Simulation summary

bare (110)-oriented molybdenum surface, F atom (bonded to Ti) of intact adsorbed TiF4, 0.89 nm⁻² coverage by RPBE ΔSCF on r2SCAN+rVV10 geometries (remark: not checked against measurements) -> ΔBE(F 1s) vs. F bonded to Ti in TiF4(g) (adsorbate-free surface work function Φ added) -4.12 eV
clean GaN(10-10) slab, F atom (in F5W; bonded to W; F-W 1.88 Å) of the adsorbed product of the step WF6 → WF5* + F*, 1.01 nm⁻² coverage by PBEsol ΔSCF on r2SCAN+rVV10 geometries (remark: not checked against measurements; the product may have lower forms; less sure, as electrons probably drifted into a level that the hole pulls down) -> F 1s BE shift (reference: F attached to W in WF6 vapor) -3.81 eV
bare RuAl(110), F atom (bonded to Al of the surface) of reacted SF4 (split into FS (on Ru), F (on Al) and 2 × F (on Al and Ru)), coverage 1.00 per nm² by r2SCAN ΔSCF on r2SCAN+rVV10 geometries (remark: not checked against measurements; other products may be lower) -> ΔE_B(F 1s) + Φ(adsorbate-free surface), relative to the average over 4 F bonded to S in gaseous SF4 -5.17 eV, initial-state part of the F 1s shift (relative to F bonded to S in gaseous SF4, a mean over 4 such atoms, after adding the adsorbate-free surface's work function) -1.78 eV, final-state (screening) part of the F 1s shift (relative to F bonded to S in gaseous SF4, a mean over 4 such atoms, after adding the adsorbate-free surface's work function) -3.39 eV
bare monoclinic HfO2(001), F atom (bonded to Mo; F-Mo 1.81 Å; one of 2 alike) of intact adsorbed MoF6, coverage 0.95 per nm² by r2SCAN ΔSCF on r2SCAN+rVV10 geometries (remark: not checked against measurements; the surface is metastable, as it has a lower form; partly dissociated, with a bond stretched by over 18%; at best metastable, as a reacted form is lower; a bond of the surface opens; less sure, as electrons probably drifted into a level that the hole pulls down) -> F 1s BE shift (reference: F attached to Mo in MoF6 vapor) -1.86 eV, F 1s BE shift due to final-state effects, referenced to F bound to Mo in MoF6 vapor -1.63 eV
wurtzite BeO [P6_3mc, hexagonal], F substituting for O neighboring F substituting for O, charge -2, atom: F with 2 Be at 1.53 to 1.67 Å, part of the defect by HSE06 ΔSCF on r2SCAN geometries (remark: such values missed their lab check, which had only other elements) -> F 1s core-level shift with respect to F_O in the +1 charge state -4.07 eV
TiN(111) with a full NH adlayer extending the nitrogen sublattice, F atom (bonded to Ti of the surface; accepting an H bond from N; one of 2 alike) of reacted F2 (split into 2 × F (on Ti)), 1.08 nm⁻² coverage by RPBE ΔSCF on r2SCAN+rVV10 geometries (remark: not checked against measurements; an idealized termination; other products may be lower) -> F 1s XPS BE shift (ref. F bonded to F in F2 gas, adsorbate-free surface WF added) -10.53 eV
Ru(0001)-(2×2) with 0.25 ML of O in hcp sites, F atom (bonded to C, and to Ru of the surface) of intact adsorbed CH3F, 0.99 nm⁻² coverage by RPBE ΔSCF on r2SCAN+rVV10 geometries (remark: not checked against measurements) -> ΔBE(F 1s) vs. F bonded to C in CH3F(g) (adsorbate-free surface work function Φ added) -1.38 eV
OH-terminated m-ZrO2(-111) (4.5 bridging OH nm⁻²), F atom (bonded to H, and to Zr of the surface; donating an H bond to O) of intact adsorbed HF, 0.75 nm⁻² coverage by PBEsol ΔSCF on r2SCAN+rVV10 geometries (remark: not checked against measurements; at best metastable, as a reacted form is lower) -> F 1s BE shift (reference: F attached to H in HF vapor) -4.10 eV
HfSiO4 [I4_1/amd, tetragonal], F substituting for O neighboring a Si antisite on the Hf site, charge -1, atom: F with 1 Si at 1.62 Å and 1 Hf at 2.36 Å, part of the defect by r2SCAN ΔSCF (remark: such values missed their lab check, which had only other elements) -> F 1s core-level shift with respect to F_O in the +1 charge state -1.73 eV, F 1s BE shift due to initial-state effects, relative to the F-on-O defect at q = +1 -1.73 eV, final-state component of the F 1s CLS (vs. F_O with q = +1) 0.00 eV
TiSi2(001) (Strukturbericht C54, clean surface), F atom (bonded to C; one of 7 alike) of intact adsorbed octafluorocyclobutane, 0.64 nm⁻² coverage by RPBE ΔSCF on r2SCAN+rVV10 geometries (remark: not checked against measurements; the thin slab distorts; the surface is metastable, as it has a lower form; at best metastable, as a reacted form is lower; a charge-transfer final state, so the main line may lie higher) -> ΔBE(F 1s) vs. F bonded to C in C4F8(g) (adsorbate-free surface work function Φ added) -2.13 eV
bare (110)-oriented tantalum surface, F atom (in FS; bonded to S) of reacted SF6 (split into FS (on Ta) and 5 × F (on Ta)), 0.81 nm⁻² coverage by r2SCAN ΔSCF on r2SCAN+rVV10 geometries (remark: not checked against measurements; other products may be lower) -> ΔBE(F 1s) vs. F bonded to S in SF6(g) (adsorbate-free surface work function Φ added) -6.54 eV, F 1s BE shift, initial-state part (adsorbate-free surface WF added, reference: F bonded to S in gas-phase SF6) -1.88 eV, F 1s BE shift due to final-state effects, referenced to F bound to S in SF6 vapor (WF of the adsorbate-free surface added to the BE) -4.66 eV
AlN(0001), with NH2 on three in four of the top Al atoms and NH3 on the rest, F atom (no bond to the surface; accepting 2 H bonds from N) of reacted ClF3 (split into ClF2 (with no bond to the surface) and F (on H)), coverage 1.00 per nm² by PBEsol ΔSCF on r2SCAN+rVV10 geometries (remark: not checked against measurements; the slab has an unscreened polarization field; other products may be lower) -> F 1s BE shift from the 3-atom average of F bonded to Cl in gas-phase ClF3 -6.13 eV
bare Rh(111), F atom (bonded to S; one of 2 alike) of intact adsorbed SF4, coverage 1.01 per nm² by PBEsol ΔSCF on r2SCAN+rVV10 geometries (remark: not checked against measurements) -> ΔE_B(F 1s) + Φ(adsorbate-free surface), relative to gaseous SF4 F bonded to S at 1.56 Å -4.94 eV
α-cristobalite SiO2(101) with 2.4 OSiMe3 and 2.4 OH per nm², F atom (in C5H5F3O2; bonded to C; one of 3 alike) of reacted trifluoroacetylacetone (enol) (turned into C6H8F3O2 (with CH3 from the slab, on Si)), coverage 0.61 per nm² by PBEsol ΔSCF on r2SCAN+rVV10 geometries (remark: not checked against measurements; one of several forms of this termination; other products may be lower) -> core-level F 1s binding-energy shift (relative to F bonded to C in gaseous Htfac) -1.37 eV
amorphous Al2O3 with 7.2 OH per nm², F atom (in F5W; bonded to W; accepting 2 H bonds from O; one of 4 alike) of the adsorbed product of the step O-H* + WF6 → O-WF5* + HF, coverage 0.90 per nm² by PBEsol ΔSCF on r2SCAN+rVV10 geometries (remark: not checked against measurements; one small patch, and a learned potential made the glass; the surface is metastable, as it has a lower form; the product may have lower forms) -> F 1s BE shift (reference: F attached to W in WF6 vapor) -2.43 eV
a-InGaZnO4 (6.9 OH/nm²), F atom (in C5HF6O2; bonded to C; one of 6 alike) of reacted hexafluoroacetylacetone (enol) (split into C5HF6O2 (on Ga) and H (on O)), 0.86 nm⁻² coverage by HSE06 ΔSCF on r2SCAN+rVV10 geometries (remark: not checked against measurements; one small patch, and a learned potential made the glass; the surface is metastable, as it has a lower form; other products may be lower) -> F 1s binding energy shift with respect to F bonded to C in Hhfac vapor, average of 6 like atoms -0.96 eV